Relaxed structures from a DFT study of Ga on Si's site near the interface of Si3N4 on the polar faces of Al0.25Ga0.75N

They can include metastable forms and reference structures, such as a clean host or a free molecule. Learned potentials proposed many of the starting structures, and made any amorphous part.

A periodic cell (Al20Ga56H21N146Si49, charge -1), relaxed in r2SCAN:
292
Lattice="11.4786 0 0 -0.4415 11.4701 0 -0.3003 -0.2072 23.7841" pbc="T T T"
H 7.225 10.337 0.046
N 10.201 1.192 0.509
N 0.047 6.612 0.526
N 9.176 4.397 0.695
N 7.005 1.97 0.792
N 3.865 2.678 0.814
N 6.069 5.004 0.753
N 10.559 9.674 0.821
N 4.292 11.1 0.824
N 0.754 3.507 0.852
N 3.102 5.786 0.947
N 8.295 7.361 0.912
N 5.234 8.037 0.924
N 2.122 8.891 0.851
N 1.633 0.411 0.982
N 7.462 10.421 1.027
Ga 8.756 2.486 1.249
Ga 1.793 7.046 1.346
Ga 10.138 7.844 1.307
Al 9.245 10.959 1.314
Ga 6.523 0.273 1.432
Al 0.401 1.67 1.373
Ga 5.698 3.17 1.399
Ga 2.592 4.07 1.431
Ga 10.96 4.868 1.394
Ga 7.826 5.564 1.425
Al 4.759 6.264 1.441
Al 0.839 10.173 1.411
Ga 3.356 0.884 1.466
Ga 6.981 8.628 1.536
Ga 3.889 9.33 1.506
N 9.224 10.933 3.237
N 0.351 1.752 3.287
N 8.787 2.511 3.261
N 10.963 4.842 3.31
N 10.099 7.836 3.279
N 0.853 10.07 3.33
N 6.523 0.208 3.385
N 3.483 0.955 3.407
N 5.659 3.316 3.357
N 2.578 4.046 3.39
N 7.817 5.542 3.356
N 4.822 6.325 3.368
N 1.733 7.107 3.362
N 3.893 9.319 3.435
N 6.943 8.61 3.451
Ga 1.675 0.438 3.92
Ga 10.091 1.237 3.945
Ga 6.996 2.011 3.933
Ga 9.198 4.286 3.941
Al 3.036 5.823 3.905
Ga 10.54 9.641 3.923
Ga 3.9 2.753 3.991
Ga 0.804 3.517 3.959
Al 6.083 5.054 3.966
Ga -0.035 6.608 3.978
Ga 8.329 7.339 3.961
Al 5.212 8.076 4.009
Al 2.131 8.85 3.989
Ga 7.451 10.431 3.964
Ga 4.34 11.141 4.038
N 2.99 5.844 5.838
N 1.684 0.46 5.896
N 10.088 1.228 5.899
N 6.981 1.96 5.905
N 3.889 2.753 5.933
N 0.768 3.546 5.917
N 9.245 4.302 5.895
N 6.1 5.043 5.853
N -0.039 6.56 5.933
N 8.33 7.361 5.902
N 5.184 8.13 5.891
N 2.155 8.853 5.894
N 10.527 9.652 5.878
N 7.415 10.458 5.92
N 4.362 11.132 5.99
Al 6.54 0.215 6.53
Ga 8.754 2.503 6.512
Ga 5.663 3.261 6.531
Ga 2.561 4.054 6.515
Al 10.974 4.805 6.513
Ga 7.867 5.561 6.487
Ga 4.766 6.321 6.507
Al 1.712 7.097 6.48
Ga 10.106 7.874 6.524
Ga 6.972 8.645 6.495
Al 3.884 9.368 6.517
Ga 0.822 10.144 6.546
Ga 9.203 10.916 6.541
Ga 3.444 0.964 6.561
Ga 0.377 1.739 6.555
N 6.527 0.223 8.433
N 10.979 4.798 8.409
N 7.817 5.562 8.421
N 1.712 7.105 8.369
N 6.938 8.634 8.439
N 3.909 9.338 8.407
N 3.411 1.006 8.525
N 0.405 1.704 8.527
N 8.746 2.509 8.455
N 5.621 3.29 8.488
N 2.598 4.012 8.475
N 4.818 6.324 8.466
N 10.096 7.918 8.467
N 0.834 10.197 8.52
N 9.203 10.919 8.492
Ga 9.187 4.322 9.025
Al 6.099 5.04 9.039
Ga -0.05 6.61 9.021
Ga 8.305 7.367 9.009
Al 5.213 8.104 9.015
Ga 10.075 1.24 9.11
Ga 6.969 2.003 9.095
Al 3.886 2.764 9.095
Ga 0.825 3.523 9.122
Ga 3.006 5.824 9.07
Ga 2.142 8.864 9.11
Ga 7.418 10.417 9.082
Ga 4.301 11.142 9.066
Al 1.706 0.457 9.168
Ga 10.549 9.699 9.192
N 9.176 4.33 10.946
N 6.119 5.014 10.927
N -0.032 6.654 10.941
N 8.331 7.393 10.915
N 5.201 8.114 10.897
N 3.886 2.778 10.991
N 2.947 5.857 11.009
N 7.42 10.427 11.04
N 4.254 11.064 11.007
N 1.673 0.461 11.092
N 10.05 1.304 11.053
N 7.022 1.991 11.067
N 0.794 3.504 11.117
N 2.165 8.818 11.076
N 10.546 9.765 11.211
Ga 10.948 4.88 11.524
Ga 4.77 6.299 11.507
Ga 6.455 0.174 11.608
Al 0.335 1.714 11.648
Al 8.771 2.595 11.574
Ga 5.653 3.247 11.624
Ga 7.843 5.64 11.588
Ga 10.083 7.911 11.605
Ga 6.975 8.613 11.556
Al 3.913 9.283 11.605
Ga 3.461 0.982 11.705
Ga 2.576 4.073 11.75
Al 1.655 7.082 11.671
Ga 9.115 11.033 11.767
Ga 0.932 10.124 11.886
H 0.21 1.515 13.222
H 3.7 1.139 13.276
N 6.087 0.011 13.443
N 8.934 2.967 13.375
N 10.77 5.221 13.444
N 4.992 6.162 13.386
N 6.973 8.328 13.441
N 8.054 5.802 13.504
N 1.375 7.16 13.536
N 9.976 7.839 13.495
N 4.037 8.72 13.543
N 2.893 4.332 13.613
N 5.542 3.186 13.714
N 9.005 -0.003 13.814
N 1.558 9.831 13.83
H 6.509 3.458 13.93
H -0.045 4.549 13.868
Si 9.127 4.591 13.934
H 4.228 9.653 13.946
Si 8.379 7.455 14.028
Si 5.477 7.659 14.017
Si 4.489 4.736 14.139
Si -0.231 6.859 14.117
H 0.42 2.661 14.272
Si 2.369 8.337 14.327
Si 5.604 1.371 14.442
H 9.312 10.982 14.366
Si 8.836 1.731 14.544
Si 6.941 11.191 14.535
N 0.523 3.403 14.977
N 7.257 1.422 15.126
Si 2.136 3.939 15.092
Si 0.89 10.601 15.136
N 1.512 0.815 15.354
N 9.185 4.334 15.598
N 10.666 10.655 15.558
N 10.083 1.838 15.745
N 3.349 2.788 15.65
N 5.678 7.687 15.71
N 8.451 7.91 15.729
N 4.642 0.551 15.758
N 4.6 4.972 15.84
N -0.404 6.807 15.861
N 6.585 10.25 15.899
Si 10.591 3.455 16.015
N 2.785 7.987 16.004
Si -0.111 0.819 16.136
Si 3.01 1.223 16.089
H 9.034 5.124 16.212
N 1.897 5.24 16.259
Si 6.999 8.606 16.348
H 6.642 2.421 16.642
Si 4.558 3.479 16.675
Si 4.374 7.934 16.731
Si 9.809 7.64 16.762
N 1.285 10.018 16.77
Si 5.175 10.932 16.828
Si 3.391 5.446 17.04
Si 0.453 5.749 17.008
Si -0.361 10.229 17.191
N 5.948 2.793 17.304
N 4.197 9.582 17.294
N 11.059 4.173 17.463
Si 2.498 9.127 17.474
N 2.602 1.35 17.737
H 6.866 5.968 17.658
N 10.303 8.946 17.82
N -0.131 0.37 17.863
N 9.449 6.457 17.935
N 3.568 4.004 18.003
N 4.076 6.698 17.952
N 6.964 8.641 18.029
N 6.466 0.3 18.13
H 2.046 0.617 18.155
N 0.611 6.73 18.427
Si 7.976 6.037 18.617
Si 6.005 1.818 18.72
Si 2.827 2.683 18.746
Ga 7.313 10.489 18.775
Si 10.084 3.871 18.915
N 9.674 2.199 19.067
N 8.444 4.506 19.24
N 2.163 8.733 19.181
Si 10.427 0.666 19.337
Si 10.6 6.495 19.253
H 8.774 2.204 19.549
N 9.089 10.679 19.51
N 4.284 2.064 19.625
Si 6.471 8.104 19.596
Si 10.205 9.318 19.556
Si 4.268 6.223 19.675
Si 1.615 7.223 19.785
N 1.602 3.002 19.923
N 11.025 4.931 19.919
N 3.916 10.622 19.89
N 5.435 4.875 20.02
N 6.618 2.601 20.143
N 2.577 5.803 20.105
N 7.504 6.822 20.107
N 4.886 7.759 20.239
N 9.926 7.768 20.191
Si 7.16 4.25 20.315
N 6.532 9.666 20.288
N 2.218 0.359 20.382
N 0.165 9.854 20.408
Si 2.04 10.046 20.427
Si 3.897 0.594 20.531
Si 1.226 4.625 20.477
Si 5.037 3.294 20.585
Si 4.684 9.43 20.881
Si 1.209 1.557 20.968
H -0.184 10.619 20.988
N 11.061 0.935 21.066
Si 8.713 7.351 21.323
N 0.729 7.303 21.394
H 0.293 8.233 21.378
Si 7.233 10.009 21.809
N 3.012 9.565 21.936
N 8.383 0.223 22.072
N 7.343 4.378 22.068
N 4.171 0.872 22.232
N 4.528 3.537 22.198
N 0.814 4.784 22.188
N 9.574 5.986 22.202
N 8.208 8.676 22.235
Si 9.834 1.215 22.394
N 10.108 3.012 22.405
H 5.346 6.089 22.382
N 5.51 10.021 22.408
H 7.611 0.747 22.506
N 1.705 2.248 22.466
Si -0.138 6.204 22.472
Si 8.971 4.391 22.705
Si 5.732 4.727 22.784
Si 3.46 2.305 22.878
Si 0.391 3.317 22.909
Si 3.996 10.722 22.855
H 1.975 8.734 23.61
H 10.208 9.446 23.579
H 7.939 7.356 23.684
H 4.951 7.924 23.689

A periodic cell (Al20Ga56H21N146Si49, net moment 1 μB), relaxed in r2SCAN:
292
Lattice="11.4786 0 0 -0.4415 11.4701 0 -0.3003 -0.2072 23.7841" pbc="T T T"
H 7.279 10.314 0.01
N 10.235 1.191 0.513
N 0.076 6.604 0.54
N 9.201 4.389 0.698
N 4.338 11.09 0.747
N 7.032 1.969 0.778
N 3.896 2.681 0.814
N 0.791 3.498 0.847
N 6.1 5.011 0.768
N 2.15 8.887 0.83
N 10.586 9.666 0.815
N 3.129 5.788 0.939
N 8.324 7.356 0.91
N 5.266 8.035 0.903
N 1.664 0.405 0.951
N 7.494 10.413 0.995
Ga 8.781 2.482 1.256
Ga 10.163 7.84 1.316
Al 9.273 10.953 1.312
Ga 6.571 0.268 1.423
Ga 3.388 0.876 1.436
Al 0.435 1.663 1.375
Ga 5.73 3.169 1.405
Ga 2.62 4.073 1.44
Ga 10.987 4.853 1.4
Ga 7.858 5.562 1.438
Al 4.783 6.265 1.45
Ga 1.818 7.034 1.366
Al 0.859 10.174 1.405
Ga 7.013 8.626 1.531
Ga 3.927 9.334 1.47
N 9.242 10.929 3.232
N 0.376 1.744 3.283
N 8.806 2.506 3.261
N 10.983 4.834 3.311
N 10.117 7.833 3.282
N 0.873 10.068 3.317
N 6.543 0.202 3.368
N 3.507 0.947 3.38
N 5.681 3.313 3.357
N 2.597 4.044 3.392
N 7.838 5.54 3.362
N 4.839 6.325 3.368
N 1.752 7.104 3.363
N 6.961 8.608 3.442
N 3.911 9.32 3.4
Ga 1.7 0.434 3.919
Ga 10.112 1.232 3.945
Ga 7.015 2.006 3.936
Ga 9.216 4.28 3.948
Al 3.055 5.82 3.915
Ga 10.559 9.639 3.923
Ga 3.92 2.745 3.985
Ga 0.823 3.51 3.963
Al 6.101 5.052 3.969
Ga -0.02 6.602 3.982
Ga 8.345 7.337 3.966
Al 5.227 8.078 4.002
Al 2.151 8.851 3.983
Ga 7.47 10.427 3.964
Ga 4.359 11.137 4.028
N 2.998 5.842 5.841
N 1.696 0.458 5.892
N 10.098 1.226 5.898
N 6.99 1.956 5.904
N 3.898 2.748 5.927
N 0.776 3.542 5.918
N 9.253 4.298 5.898
N 6.108 5.042 5.854
N -0.031 6.557 5.933
N 8.337 7.36 5.903
N 5.191 8.133 5.882
N 2.166 8.853 5.886
N 10.538 9.651 5.876
N 7.424 10.456 5.916
N 4.371 11.129 5.98
Al 6.548 0.212 6.529
Ga 8.763 2.499 6.516
Ga 5.671 3.258 6.53
Ga 2.569 4.05 6.515
Al 10.981 4.802 6.516
Ga 7.876 5.559 6.49
Ga 4.774 6.322 6.505
Al 1.718 7.097 6.479
Ga 10.112 7.874 6.525
Ga 6.977 8.644 6.495
Al 3.891 9.368 6.516
Ga 0.831 10.144 6.546
Ga 9.212 10.915 6.541
Ga 3.454 0.962 6.56
Ga 0.385 1.735 6.559
N 6.526 0.22 8.432
N 10.976 4.795 8.411
N 7.817 5.561 8.423
N 1.709 7.106 8.367
N 6.935 8.633 8.438
N 3.907 9.339 8.406
N 3.411 1.006 8.526
N 0.404 1.702 8.534
N 8.745 2.506 8.46
N 5.621 3.288 8.488
N 2.596 4.011 8.474
N 4.816 6.325 8.464
N 10.092 7.919 8.467
N 0.833 10.2 8.521
N 9.201 10.92 8.494
Ga 9.183 4.318 9.031
Al 6.098 5.04 9.036
Ga -0.056 6.608 9.018
Ga 8.301 7.367 9.01
Al 5.21 8.103 9.014
Ga 10.071 1.239 9.118
Ga 6.966 1.999 9.098
Al 3.885 2.766 9.091
Ga 0.822 3.524 9.123
Ga 3.003 5.824 9.065
Ga 2.137 8.865 9.107
Ga 7.416 10.415 9.081
Ga 4.301 11.141 9.062
Al 1.706 0.459 9.171
Ga 10.545 9.699 9.19
N 6.108 5.018 10.924
N -0.05 6.651 10.938
N 8.316 7.396 10.918
N 5.187 8.115 10.897
N 3.876 2.782 10.992
N 9.161 4.324 10.954
N 2.933 5.857 11.005
N 7.409 10.424 11.041
N 4.244 11.064 11.008
N 1.675 0.468 11.111
N 10.038 1.302 11.069
N 7.009 1.983 11.073
N 0.78 3.505 11.119
N 2.149 8.82 11.073
N 10.533 9.769 11.212
Ga 10.931 4.88 11.527
Ga 4.755 6.298 11.501
Ga 6.45 0.165 11.617
Al 8.753 2.592 11.59
Ga 5.647 3.253 11.621
Ga 7.831 5.641 11.589
Ga 10.07 7.912 11.602
Ga 6.96 8.614 11.559
Al 3.895 9.28 11.599
Ga 3.47 0.989 11.677
Al 0.324 1.72 11.656
Ga 2.56 4.077 11.745
Al 1.637 7.08 11.659
Ga 9.097 11.03 11.772
Ga 0.913 10.124 11.882
H 0.198 1.521 13.23
H 3.849 1.194 13.293
N 6.039 -0.039 13.442
N 8.88 2.967 13.396
N 10.738 5.219 13.448
N 4.961 6.161 13.385
N 8.027 5.813 13.508
N 1.342 7.156 13.521
N 9.953 7.844 13.492
N 6.94 8.339 13.45
N 3.995 8.72 13.537
N 2.872 4.324 13.612
N 5.505 3.19 13.689
N 1.507 9.836 13.831
N 8.921 0 13.866
H 6.472 3.424 13.942
H -0.078 4.548 13.873
Si 9.091 4.595 13.942
H 4.192 9.654 13.933
Si 8.354 7.467 14.023
Si 5.439 7.661 14.004
Si 4.476 4.724 14.129
Si -0.261 6.858 14.112
H 0.374 2.657 14.271
Si 2.323 8.338 14.304
Si 5.45 1.328 14.369
H 9.232 10.987 14.407
Si 8.748 1.736 14.571
Si 6.85 11.203 14.588
N 0.488 3.393 14.982
N 7.144 1.43 15.131
Si 2.105 3.925 15.08
Si 0.817 10.595 15.132
N 1.432 0.809 15.37
N 3.316 2.761 15.635
N 9.16 4.35 15.608
N 10.594 10.648 15.576
N 4.524 0.479 15.732
N 5.625 7.695 15.7
N 8.427 7.944 15.719
N 10.014 1.845 15.769
N 4.606 4.93 15.841
N -0.423 6.815 15.865
Si 10.555 3.457 16.021
N 2.724 7.974 15.981
N 6.441 10.279 15.977
Si 2.933 1.209 16.087
Si -0.188 0.815 16.151
H 9.018 5.144 16.22
N 1.887 5.223 16.255
Si 6.95 8.604 16.34
H 6.583 2.24 16.63
Si 4.544 3.425 16.657
Si 4.309 7.898 16.713
Si 9.779 7.644 16.767
N 1.222 10.005 16.761
Si 4.959 10.864 16.846
Si 3.386 5.406 17.032
Si 0.445 5.747 17
Si -0.421 10.224 17.198
N 5.896 2.643 17.301
Si 2.401 9.073 17.446
N 4.098 9.498 17.361
N 11.046 4.167 17.471
N 2.568 1.345 17.746
H 6.858 5.899 17.674
N -0.164 0.355 17.888
N 9.444 6.443 17.93
N 4.022 6.689 17.938
N 10.285 8.938 17.868
N 3.568 3.979 17.988
N 7.021 8.531 17.995
H 1.953 0.644 18.134
N 0.626 6.738 18.426
N 5.699 0.139 18.519
Si 7.976 6.013 18.619
Ga 7.55 10.471 18.602
Si 2.778 2.696 18.735
Si 5.8 1.854 18.807
Si 10.088 3.851 18.935
N 9.686 2.181 19.124
Si 10.604 6.474 19.23
N 2.096 8.799 19.205
N 8.444 4.479 19.25
Si 10.439 0.647 19.39
H 8.751 2.176 19.528
Si 6.56 8.101 19.563
Si 10.226 9.279 19.624
N 4.485 11.013 19.635
N 4.178 2.144 19.692
Si 4.284 6.29 19.661
N 9.201 10.635 19.682
Si 1.613 7.231 19.805
N 1.562 3.005 19.909
N -0.445 4.933 19.92
N 5.431 4.939 20.021
N 2.596 5.83 20.114
N 7.541 6.806 20.124
N 6.527 2.632 20.159
N 9.978 7.72 20.21
N 4.938 7.855 20.153
N 6.695 9.691 20.188
N 2.249 0.315 20.326
Si 7.154 4.247 20.325
Si 1.816 10.036 20.448
Si 3.919 0.59 20.546
Si 1.226 4.633 20.482
Si 4.973 3.388 20.606
N 0.113 9.821 20.615
Si 4.899 9.583 20.695
Si 1.249 1.558 20.954
N 11.126 0.931 21.096
H -0.26 10.637 21.114
Si 8.751 7.33 21.336
H 0.283 8.209 21.443
N 0.78 7.313 21.451
N 3.24 9.892 21.523
Si 7.372 10.053 21.729
N 8.452 0.257 22.056
N 7.362 4.372 22.073
N 4.218 0.946 22.212
N 4.514 3.627 22.225
N 0.843 4.781 22.192
N 9.604 5.975 22.221
N 8.274 8.688 22.213
N 5.625 10.111 22.289
Si 9.888 1.229 22.415
N 1.756 2.252 22.443
N 10.147 3.014 22.408
H 5.425 6.132 22.401
H 7.676 0.742 22.523
Si -0.11 6.192 22.501
Si 8.995 4.383 22.712
Si 5.768 4.758 22.807
Si 4.156 10.827 22.784
Si 3.489 2.36 22.883
Si 0.425 3.312 22.906
H 1.913 8.657 23.592
H 10.218 9.431 23.574
H 7.97 7.338 23.683
H 5.004 7.885 23.666

A periodic cell (Al20Ga56H21N146Si49, charge -2, net moment 1 μB), relaxed in r2SCAN:
292
Lattice="11.4786 0 0 -0.4415 11.4701 0 -0.3003 -0.2072 23.7841" pbc="T T T"
H 7.256 10.345 0.017
N 10.215 1.205 0.485
N 0.057 6.636 0.531
N 9.183 4.41 0.678
N 7.001 1.986 0.783
N 3.849 2.725 0.841
N 0.762 3.524 0.841
N 6.099 5.032 0.763
N 2.134 8.906 0.832
N 10.571 9.688 0.813
N 4.312 11.09 0.785
N 1.647 0.424 0.947
N 3.112 5.811 0.944
N 8.31 7.378 0.91
N 5.25 8.048 0.902
N 7.475 10.432 1.001
Ga 8.755 2.499 1.244
Ga 10.15 7.86 1.32
Al 9.256 10.975 1.305
Ga 6.545 0.286 1.427
Ga 3.371 0.901 1.436
Al 0.412 1.684 1.357
Ga 5.703 3.196 1.399
Ga 10.959 4.879 1.396
Ga 7.847 5.58 1.437
Al 4.775 6.275 1.443
Ga 1.799 7.055 1.366
Al 0.846 10.194 1.404
Ga 2.587 4.103 1.455
Ga 6.996 8.642 1.532
Ga 3.909 9.338 1.489
N 9.234 10.942 3.225
N 0.365 1.759 3.272
N 8.793 2.521 3.255
N 10.971 4.848 3.31
N 10.109 7.846 3.284
N 0.868 10.079 3.316
N 6.532 0.213 3.374
N 3.497 0.961 3.384
N 5.668 3.328 3.358
N 2.582 4.062 3.404
N 7.829 5.554 3.362
N 4.831 6.334 3.367
N 1.744 7.117 3.366
N 6.95 8.62 3.443
N 3.902 9.324 3.416
Ga 1.689 0.448 3.916
Ga 10.101 1.247 3.938
Ga 7.005 2.019 3.935
Ga 9.207 4.292 3.95
Al 3.048 5.834 3.92
Ga 10.551 9.653 3.923
Ga 3.909 2.759 3.986
Ga 0.808 3.522 3.966
Al 6.095 5.062 3.97
Ga -0.028 6.612 3.984
Ga 8.338 7.349 3.969
Al 5.221 8.084 4.008
Al 2.142 8.86 3.99
Ga 7.463 10.44 3.965
Ga 4.35 11.148 4.031
N 3.002 5.848 5.847
N 1.698 0.463 5.89
N 10.101 1.23 5.893
N 6.989 1.96 5.907
N 3.899 2.754 5.93
N 0.778 3.547 5.923
N 9.256 4.304 5.903
N 6.109 5.046 5.857
N -0.025 6.56 5.938
N 8.337 7.364 5.908
N 5.193 8.134 5.888
N 2.168 8.854 5.892
N 10.541 9.653 5.878
N 7.424 10.46 5.92
N 4.372 11.131 5.985
Al 6.55 0.216 6.532
Ga 8.765 2.501 6.512
Ga 5.672 3.262 6.534
Ga 2.571 4.054 6.522
Al 10.985 4.805 6.52
Ga 7.878 5.561 6.495
Ga 4.777 6.324 6.514
Al 1.723 7.099 6.486
Ga 10.116 7.875 6.526
Ga 6.98 8.648 6.501
Al 3.895 9.369 6.52
Ga 0.834 10.149 6.547
Ga 9.215 10.919 6.541
Ga 3.456 0.967 6.562
Ga 0.387 1.739 6.558
N 6.535 0.219 8.436
N 10.992 4.793 8.418
N 7.824 5.554 8.433
N 1.726 7.1 8.377
N 6.944 8.628 8.447
N 3.921 9.331 8.411
N 3.422 1.005 8.528
N 0.418 1.7 8.532
N 8.757 2.504 8.458
N 5.629 3.287 8.494
N 2.611 4.009 8.485
N 4.827 6.319 8.475
N 10.106 7.911 8.469
N 0.849 10.195 8.521
N 9.212 10.916 8.494
Ga 9.199 4.313 9.029
Al 6.107 5.034 9.048
Ga -0.04 6.605 9.024
Ga 8.315 7.361 9.01
Al 5.221 8.094 9.026
Ga 10.087 1.235 9.113
Ga 6.98 2 9.095
Al 3.897 2.759 9.104
Ga 0.839 3.517 9.132
Ga 3.018 5.818 9.085
Ga 2.152 8.86 9.113
Ga 7.429 10.411 9.085
Ga 4.31 11.137 9.066
Al 1.717 0.455 9.17
Ga 10.56 9.693 9.19
N 6.127 5.002 10.939
N -0.018 6.642 10.948
N 8.342 7.379 10.919
N 5.206 8.091 10.91
N 3.9 2.768 11.002
N 9.191 4.313 10.954
N 2.957 5.844 11.03
N 7.429 10.413 11.046
N 4.259 11.051 11.006
N 1.684 0.456 11.094
N 10.065 1.296 11.059
N 7.036 1.982 11.07
N 0.812 3.495 11.132
N 2.177 8.807 11.081
N 10.559 9.755 11.21
Ga 10.963 4.869 11.53
Ga 4.777 6.273 11.539
Ga 6.463 0.165 11.597
Al 8.784 2.58 11.584
Ga 5.666 3.232 11.634
Ga 7.857 5.622 11.583
Ga 10.096 7.903 11.598
Ga 6.982 8.597 11.556
Al 3.923 9.27 11.606
Ga 3.471 0.97 11.71
Al 0.348 1.707 11.654
Al 1.665 7.074 11.678
Ga 2.595 4.06 11.775
Ga 9.131 11.022 11.768
Ga 0.938 10.119 11.878
H 0.231 1.519 13.232
H 3.702 1.125 13.284
N 6.086 -0.002 13.426
N 8.945 2.945 13.39
N 4.992 6.11 13.43
N 6.969 8.275 13.437
N 10.784 5.208 13.456
N 8.067 5.77 13.498
N 1.383 7.157 13.548
N 9.983 7.819 13.489
N 4.044 8.697 13.546
N 2.926 4.288 13.646
N 5.556 3.148 13.728
N 9.016 -0.006 13.817
N 1.565 9.833 13.828
H -0.028 4.539 13.877
Si 9.141 4.567 13.939
H 4.254 9.627 13.946
H 6.525 3.406 13.951
Si 8.386 7.419 14.007
Si 5.472 7.618 14.023
Si -0.225 6.849 14.121
Si 4.527 4.669 14.199
H 0.425 2.651 14.293
Si 2.374 8.345 14.324
Si 5.6 1.342 14.449
H 9.316 10.968 14.366
Si 6.949 11.173 14.5
Si 8.832 1.716 14.568
N 0.53 3.393 14.998
N 7.252 1.388 15.128
Si 2.148 3.913 15.112
Si 0.886 10.602 15.125
N 1.513 0.807 15.377
N 10.66 10.65 15.549
N 9.193 4.325 15.607
N 4.635 0.483 15.746
N 3.336 2.758 15.699
N 5.659 7.64 15.72
N 8.456 7.857 15.707
N 10.085 1.836 15.776
N 6.58 10.158 15.796
N 4.666 4.867 15.924
N -0.399 6.806 15.871
Si 10.603 3.457 16.035
N 2.799 8.041 16.007
Si -0.107 0.812 16.149
Si 3.014 1.192 16.131
H 9.032 5.117 16.216
N 1.922 5.269 16.23
Si 7.004 8.547 16.306
Si 4.374 7.938 16.749
Si 4.505 3.381 16.819
Si 9.789 7.601 16.763
N 1.275 10.019 16.761
Si 5.256 10.893 16.777
H 6.406 2.138 16.938
Si 3.41 5.422 17.046
Si 0.481 5.761 17.005
Si -0.375 10.205 17.173
N 4.229 9.589 17.367
N 11.071 4.206 17.472
Si 2.508 9.166 17.458
N 5.673 2.456 17.574
H 6.825 5.944 17.693
N 2.604 1.355 17.785
N 10.292 8.926 17.82
N 6.755 0.232 17.927
N -0.133 0.33 17.869
N 9.409 6.433 17.947
N 3.457 4.027 18.042
N 4.042 6.712 17.951
N 7.023 8.581 17.984
H 2.067 0.609 18.201
N 0.613 6.755 18.438
Ga 7.443 10.408 18.641
H 8.744 2.118 18.652
Si 7.934 5.995 18.654
Si 2.68 2.736 18.79
Si 10.076 3.879 18.926
Si 5.881 1.305 18.982
N 9.684 2.198 19.032
N 8.383 4.428 19.21
Si 10.578 6.514 19.23
N 2.121 8.847 19.199
Si 10.42 0.675 19.333
N 9.114 10.674 19.509
Si 6.503 8.112 19.569
Si 10.164 9.306 19.555
Si 4.281 6.285 19.677
N 5.008 -0.066 19.836
N 1.324 3.021 19.84
Si 1.617 7.265 19.796
N 10.957 4.979 19.932
N 3.847 2.298 19.954
N 5.432 4.907 20.013
N 2.57 5.85 20.127
N 7.511 6.845 20.119
N 4.89 7.896 20.149
N 6.416 2.485 20.218
N 9.927 7.765 20.188
N 6.628 9.699 20.212
Si 7.126 4.05 20.292
N 2.179 0.318 20.375
Si 1.148 4.653 20.473
N 0.042 9.857 20.532
Si 1.771 10.057 20.465
Si 4.915 3.376 20.604
Si 3.809 0.745 20.659
Si 4.846 9.733 20.682
Si 1.171 1.594 20.933
N 11.05 0.941 21.045
H -0.324 10.675 21.033
Si 8.707 7.365 21.325
N 0.734 7.356 21.423
H 0.215 8.236 21.397
N 3.178 9.873 21.557
Si 7.299 10.073 21.757
N 8.404 0.27 22.034
N 7.36 4.317 22.036
N 0.793 4.824 22.187
N 9.566 6.016 22.216
N 8.241 8.728 22.207
N 4.096 0.953 22.34
N 4.522 3.653 22.263
N 5.569 10.162 22.306
H 7.607 0.796 22.41
Si 9.841 1.246 22.385
N 1.704 2.307 22.412
N 10.125 3.034 22.387
H 5.489 6.144 22.389
Si -0.147 6.237 22.495
Si 8.972 4.4 22.687
Si 5.781 4.755 22.791
Si 4.082 10.835 22.818
Si 3.447 2.421 22.905
Si 0.386 3.348 22.9
H 1.912 8.68 23.594
H 10.208 9.453 23.572
H 7.956 7.35 23.683
H 4.979 7.905 23.665
